Computed values

reaction Ru(chd)(CO)3* → Ru(chd)(CO)2* + CO* on Ru(0001) precovered with 7.5 H per nm², 1.59 nm² cell, chd: 1,3-cyclohexadiene | rev-vdW-DF2 (remark: this method missed its lab check on clean surfaces' barriers) | forward barrier Ea,fwd, referenced to the adsorbed reactant: 0.13 eV | ETS relative to the gas-phase reactant: -3.39 eV | difference in gas-referenced transition-state energy between the covered and clean surfaces (covered − clean): 0.15 eV
Al(CH₃)BrCl(a) → Al(CH₃)Br(a) + Cl(a) on the Al-terminated (110) face of Al₃Ti | RPBE//rev-vdW-DF2 | forward barrier Ea,fwd, referenced to the adsorbed reactant: 0.20 eV | ETS relative to the gas-phase reactant: -0.76 eV
dissociation step *CH₃C(C)CH → *CH₃CC + *CH on the (110) facet of Mo | RPBE//rev-vdW-DF2 | forward barrier Ea,fwd, referenced to the adsorbed reactant: 0.55 eV
dissociation of adsorbed Al(C₂H₅)F₂ into adsorbed Al(C₂H₅)F and F on the Al/Rh-terminated RhAl(110) surface | r²SCAN+rVV10//rev-vdW-DF2 (remark: the same calculation in rev-vdW-DF2 missed its lab check) | forward barrier Ea,fwd, referenced to the adsorbed reactant: 0.71 eV | ETS relative to the gas-phase reactant: -1.49 eV
surface decomposition of AlClI₂* to AlClI* + I* on the Al termination of θ-CuAl₂(001) | r²SCAN+rVV10//rev-vdW-DF2 (remark: the same calculation in rev-vdW-DF2 missed its lab check) | forward barrier Ea,fwd, referenced to the adsorbed reactant: 0.22 eV | ETS relative to the gas-phase reactant: -1.85 eV
reaction Rh(acac)3* → Rh(CH3C(O)CHC(CH2)O)(acac)2* + H* on Rh(111) precovered with 5.7 CO per nm², 1.57 nm² cell, acac: acetylacetonate | RPBE//rev-vdW-DF2 (remark: the reactant is unbound in this method, so this means little) | forward barrier Ea,fwd, referenced to the adsorbed reactant: 0.42 eV
the reaction CH2NH* → CHNH* + H* on Mo/Si-terminated tetragonal MoSi2(110) | r²SCAN+rVV10//rev-vdW-DF2 (remark: the same calculation in rev-vdW-DF2 missed its lab check) | forward barrier Ea,fwd, referenced to the adsorbed reactant: 0.72 eV | ETS relative to the gas-phase reactant: -1.67 eV
the reaction SiHOC(CH3)(CHC(CH3)(O))* → acac* + SiH* on Ir(111), acac: acetylacetonate | optB88-vdW//rev-vdW-DF2 (remark: the same calculation in rev-vdW-DF2 missed its lab check) | forward barrier Ea,fwd, referenced to the adsorbed reactant: 0.68 eV